DFT results

[PBEsol] Au2GaPb2 in Cmc21, -0.75% uniaxial strain parallel to [100]: density of states within about 0.2 eV of the Fermi energy = 0.308 states/eV per atom, E_strained − E_unstrained = 0.266 meV per atom, uniaxial stress (+ tensile, − compressive) = -0.368 GPa